DFT results

Task: estimate the rev-vdW-DF2 result for Mo3TaS4Se4 (space group No. 6).
Answer: density of states within about 0.4 eV of the Fermi level 0.309 states/eV per atom

Task: estimate the HSE06+D3(BJ) result for a two-dimensional (2D) nanosheet of MoTaS2Se2 (space group No. 10) (2 layers thick).
Answer: work function 5.67 eV